Computed values

TaW6Cu (space group P4/mmm) by PBEsol → second-order elastic constant C33 377.6 GPa, second-order elastic constant C44 113.0 GPa, Poisson's ratio ν_H in the Hill approximation 0.340, aggregate compressional wave velocity V_P 4.820 km s⁻¹, transverse elastic wave velocity in the polycrystal 2.374 km s⁻¹, elastic Debye temperature θ_D 318.1 K
MoPd₅Si₄ (space group P4/mmm) by PBEsol → second-order elastic constant C33 236.7 GPa, second-order elastic constant C44 47.22 GPa, Poisson's ratio ν_H in the Hill approximation 0.404, aggregate compressional wave velocity V_P 5.313 km s⁻¹, transverse elastic wave velocity in the polycrystal 2.137 km s⁻¹, elastic Debye temperature θ_D 299.5 K
SnBr₂ (space group P-3m1) by rev-vdW-DF2 → second-order elastic constant C33 18.92 GPa, second-order elastic constant C44 7.37 GPa, Poisson's ratio ν_H in the Hill approximation 0.297
SrIn2O4 (space group R-3m) by r2SCAN+D3(BJ) → second-order elastic constant C33 216.9 GPa, second-order elastic constant C44 37.80 GPa, Poisson's ratio ν_H in the Hill approximation 0.364
BaLa₄Y₄ (space group I4/mmm) by r²SCAN → second-order elastic constant C33 37.08 GPa, second-order elastic constant C44 24.85 GPa, Poisson's ratio ν_H in the Hill approximation 0.261, aggregate compressional wave velocity V_P 2.958 km s⁻¹, transverse elastic wave velocity in the polycrystal 1.683 km s⁻¹, elastic Debye temperature θ_D 167.0 K
Mg3BeN2O (space group P4/mmm) by PBEsol → second-order elastic constant C33 321.3 GPa, second-order elastic constant C44 43.45 GPa, Poisson's ratio ν_H in the Hill approximation 0.267, aggregate compressional wave velocity V_P 8.817 km s⁻¹, transverse elastic wave velocity in the polycrystal 4.973 km s⁻¹, elastic Debye temperature θ_D 758.5 K
Ta3TiC2Pb2 (space group P3m1), on the lattice of Ta3TiC2Ge2 by r²SCAN → second-order elastic constant C33 480.4 GPa, second-order elastic constant C44 202.4 GPa, Poisson's ratio ν_H in the Hill approximation 0.317, aggregate compressional wave velocity V_P 5.562 km s⁻¹, transverse elastic wave velocity in the polycrystal 2.881 km s⁻¹, elastic Debye temperature θ_D 399.0 K
V₂MoSi₂ (space group P4/mbm), lattice parameters set to Ta₂MoSi₂ values by PBEsol → second-order elastic constant C33 149.8 GPa, second-order elastic constant C44 82.62 GPa, Poisson's ratio ν_H in the Hill approximation 0.225, aggregate compressional wave velocity V_P 6.370 km s⁻¹, transverse elastic wave velocity in the polycrystal 3.794 km s⁻¹, elastic Debye temperature θ_D 506.9 K
TiCuSi (space group P6₃/mmc) by r²SCAN → second-order elastic constant C33 196.2 GPa, second-order elastic constant C44 101.2 GPa, Poisson's ratio ν_H in the Hill approximation 0.253, aggregate compressional wave velocity V_P 7.030 km s⁻¹, transverse elastic wave velocity in the polycrystal 4.041 km s⁻¹, elastic Debye temperature θ_D 560.4 K
Y₃NiIn₅ (space group P-62m) by r²SCAN → second-order elastic constant C33 119.7 GPa, second-order elastic constant C44 65.26 GPa, Poisson's ratio ν_H in the Hill approximation 0.231, aggregate compressional wave velocity V_P 4.433 km s⁻¹, transverse elastic wave velocity in the polycrystal 2.622 km s⁻¹, elastic Debye temperature θ_D 302.0 K
Cs₂PtC₆N₆ (space group P-31m) by r²SCAN → second-order elastic constant C33 11.63 GPa, second-order elastic constant C44 5.85 GPa, Poisson's ratio ν_H in the Hill approximation 0.399, aggregate compressional wave velocity V_P 2.479 km s⁻¹, transverse elastic wave velocity in the polycrystal 1.018 km s⁻¹, elastic Debye temperature θ_D 115.6 K
TaCo (space group P4/mmm), lattice parameters set to TaPd values by r²SCAN → second-order elastic constant C33 -153.8 GPa, second-order elastic constant C44 35.00 GPa, largest on-site spin moment 1.645 μB
KBaAs (space group P-62m) by r²SCAN → second-order elastic constant C33 54.65 GPa, second-order elastic constant C44 15.01 GPa, Poisson's ratio ν_H in the Hill approximation 0.278, aggregate compressional wave velocity V_P 3.421 km s⁻¹, transverse elastic wave velocity in the polycrystal 1.897 km s⁻¹, elastic Debye temperature θ_D 192.3 K
Y₄Cu₂ZnGa (space group R-3m) by PBEsol → second-order elastic constant C33 121.1 GPa, second-order elastic constant C44 29.82 GPa, Poisson's ratio ν_H in the Hill approximation 0.308, aggregate compressional wave velocity V_P 4.374 km s⁻¹, transverse elastic wave velocity in the polycrystal 2.303 km s⁻¹, elastic Debye temperature θ_D 277.4 K
NaBaLaBr₆ (space group P3) by PBEsol → second-order elastic constant C33 44.24 GPa, second-order elastic constant C44 19.20 GPa, Poisson's ratio ν_H in the Hill approximation 0.303, aggregate compressional wave velocity V_P 3.204 km s⁻¹, transverse elastic wave velocity in the polycrystal 1.704 km s⁻¹, elastic Debye temperature θ_D 183.2 K
K₂ScH₅ (space group P4/mmm), lattice parameters set to K₂AlH₅ values by r²SCAN → second-order elastic constant C33 121.1 GPa, second-order elastic constant C44 16.91 GPa, Poisson's ratio ν_H in the Hill approximation 0.306, aggregate compressional wave velocity V_P 5.678 km s⁻¹, transverse elastic wave velocity in the polycrystal 3.003 km s⁻¹, elastic Debye temperature θ_D 402.2 K
HfTiN₂O (space group I4mm) by PBEsol → second-order elastic constant C33 267.8 GPa, second-order elastic constant C44 21.46 GPa, Poisson's ratio ν_H in the Hill approximation 0.383, aggregate compressional wave velocity V_P 6.238 km s⁻¹, transverse elastic wave velocity in the polycrystal 2.720 km s⁻¹, elastic Debye temperature θ_D 366.2 K
La₂Y₂In₂O (space group I4/mmm) by r²SCAN → second-order elastic constant C33 100.5 GPa, second-order elastic constant C44 27.47 GPa, Poisson's ratio ν_H in the Hill approximation 0.248, aggregate compressional wave velocity V_P 4.299 km s⁻¹, transverse elastic wave velocity in the polycrystal 2.487 km s⁻¹, elastic Debye temperature θ_D 272.3 K
NiCu7 (space group I4/mmm) by r²SCAN → second-order elastic constant C33 210.4 GPa, second-order elastic constant C44 98.12 GPa, Poisson's ratio ν_H in the Hill approximation 0.338, aggregate compressional wave velocity V_P 5.236 km s⁻¹, transverse elastic wave velocity in the polycrystal 2.589 km s⁻¹, elastic Debye temperature θ_D 385.8 K
Ga2In2As3Sb (space group P3m1) by r²SCAN → second-order elastic constant C33 127.4 GPa, second-order elastic constant C44 26.86 GPa, Poisson's ratio ν_H in the Hill approximation 0.266, empirically estimated Vickers hardness 4.901 GPa, aggregate compressional wave velocity V_P 4.315 km s⁻¹, transverse elastic wave velocity in the polycrystal 2.437 km s⁻¹
Ti₂Se (space group P6₃/mmc) by PBEsol → second-order elastic constant C33 265.1 GPa, second-order elastic constant C44 93.67 GPa, Poisson's ratio ν_H in the Hill approximation 0.255, aggregate compressional wave velocity V_P 6.183 km s⁻¹, transverse elastic wave velocity in the polycrystal 3.548 km s⁻¹, elastic Debye temperature θ_D 456.8 K
Ti₃AlN₂ MAX phase by HSEsol → second-order elastic constant C33 379.3 GPa, second-order elastic constant C44 120.5 GPa, Poisson's ratio ν_H in the Hill approximation 0.258, aggregate compressional wave velocity V_P 8.813 km s⁻¹, transverse elastic wave velocity in the polycrystal 5.031 km s⁻¹, elastic Debye temperature θ_D 738.5 K
Sc4Ag2ZnAl (space group R-3m) by r²SCAN → second-order elastic constant C33 168.8 GPa, second-order elastic constant C44 31.99 GPa, Poisson's ratio ν_H in the Hill approximation 0.315, aggregate compressional wave velocity V_P 5.075 km s⁻¹, transverse elastic wave velocity in the polycrystal 2.639 km s⁻¹, elastic Debye temperature θ_D 326.1 K
RbK₄CuBi₂ (space group R-3m) by HSE06 → second-order elastic constant C33 34.62 GPa, second-order elastic constant C44 0.48 GPa, Poisson's ratio ν_H in the Hill approximation 0.375